First-principles data

Task: estimate the DFT (r2SCAN) result for BaY5Zn6 in Cmmm.
Answer: real part of the dielectric function at 633 nm -0.19 and imaginary permittivity ε″ at 633 nm 18

Q: What does DFT (r2SCAN) give for Y2Pt9Al in Cmmm?
A: The real part of the dielectric function at 633 nm is -6.3 and the imaginary permittivity ε″ at 633 nm is 25.

Task: estimate the DFT (r2SCAN) result for MgPd2Zn2 in P4/mbm.
Answer: real part of the dielectric function at 633 nm -7.7 and imaginary permittivity ε″ at 633 nm 8.9

Task: estimate the DFT (r2SCAN) result for Ba2InO4 in I4/mmm.
Answer: real part of the dielectric function at 633 nm -0.66 and imaginary permittivity ε″ at 633 nm 1.9

Q: What does DFT (r2SCAN) give for Nb2WGa2 in P4/mbm?
A: The real part of the dielectric function at 633 nm is 6.4 and the imaginary permittivity ε″ at 633 nm is 19.

Q: What does DFT (r2SCAN) give for CoRh3 in Pm-3m?
A: The real part of the dielectric function at 633 nm is -25 and the imaginary permittivity ε″ at 633 nm is 31.

Q: What does DFT (r2SCAN) give for GdCd2 in P6/mmm?
A: The real part of the dielectric function at 633 nm is -6.9 and the imaginary permittivity ε″ at 633 nm is 16.

Task: estimate the DFT (r2SCAN) result for V3Ir2Pt in P4/mmm.
Answer: real part of the dielectric function at 633 nm 5.2 and imaginary permittivity ε″ at 633 nm 38

Task: estimate the DFT (r2SCAN) result for Mg6AgSn in P4/mmm.
Answer: real part of the dielectric function at 633 nm -22 and imaginary permittivity ε″ at 633 nm 19

Q: What does DFT (r2SCAN) give for MgPt2Al5 in Immm?
A: The real part of the dielectric function at 633 nm is -7.4 and the imaginary permittivity ε″ at 633 nm is 21.

Task: estimate the DFT (r2SCAN) result for Ti5Ga2Al in I4/mmm.
Answer: real part of the dielectric function at 633 nm -0.57 and imaginary permittivity ε″ at 633 nm 18

Task: estimate the DFT (r2SCAN) result for CrRh5Pt2 in I4/mmm.
Answer: real part of the dielectric function at 633 nm -27 and imaginary permittivity ε″ at 633 nm 36

Task: estimate the DFT (r2SCAN) result for CrCo4Ni in P4/mmm.
Answer: real part of the dielectric function at 633 nm -11 and imaginary permittivity ε″ at 633 nm 29

Task: estimate the r2SCAN+rVV10 result for Nb2PdSe4S2 in C2/m.
Answer: real part of the dielectric function at 633 nm 14 and imaginary permittivity ε″ at 633 nm 8.4

Q: What does DFT (r2SCAN) give for PdP4 in P21/c?
A: The real part of the dielectric function at 633 nm is 6.2 and the imaginary permittivity ε″ at 633 nm is 7.8.

Task: estimate the DFT (r2SCAN) result for Ir4Zn2SnGe in P4/mmm.
Answer: real part of the dielectric function at 633 nm -0.30 and imaginary permittivity ε″ at 633 nm 13

Task: estimate the DFT (r2SCAN) result for TiFe2Co5 in I4/mmm.
Answer: real part of the dielectric function at 633 nm 9.6 and imaginary permittivity ε″ at 633 nm 26

Q: What does DFT (r2SCAN) give for Hf2RhZn in P4/mmm?
A: The real part of the dielectric function at 633 nm is 0.27 and the imaginary permittivity ε″ at 633 nm is 20.

Task: estimate the DFT (r2SCAN) result for ScMg14In in P4/mmm.
Answer: real part of the dielectric function at 633 nm -27 and imaginary permittivity ε″ at 633 nm 12

Task: estimate the DFT (r2SCAN) result for Ni12SiB5 in Immm.
Answer: real part of the dielectric function at 633 nm -6.6 and imaginary permittivity ε″ at 633 nm 20

Task: estimate the DFT (r2SCAN) result for YRhSn in P-62m.
Answer: real part of the dielectric function at 633 nm 9.8 and imaginary permittivity ε″ at 633 nm 16

Q: What does r2SCAN+rVV10 give for SrCaN in P21/m?
A: The real part of the dielectric function at 633 nm is 6.3 and the imaginary permittivity ε″ at 633 nm is 2.9.

Q: What does r2SCAN+rVV10 give for InPo in R3m?
A: The real part of the dielectric function at 633 nm is 17 and the imaginary permittivity ε″ at 633 nm is 3.7.

Q: What does DFT (r2SCAN) give for Pd7InS2 in I4/mmm?
A: The real part of the dielectric function at 633 nm is -4.3 and the imaginary permittivity ε″ at 633 nm is 18.